Compound; Case; Functional; Remark; ¹¹⁵In C_Q [MHz]
amorphous form of InGaZnO₄; "In atom (bonded to 5 O; 2.78 Å from the defect) at interstitial H (charge -1; as a hydroxyl; nearest metals Ga at 2.3 Å, In at 2.8 Å, In at 2.9 Å, In at 3.2 Å and In at 3.3 Å)"; LAK on r²SCAN geometries; "such values missed their lab check, which had only other elements; a learned potential made the glass; it may ionize in a larger cell; metals trap two of the electrons, and in HSE06 such forms are almost never as stable as charge +1; the sign means little, as η is near 1"; 278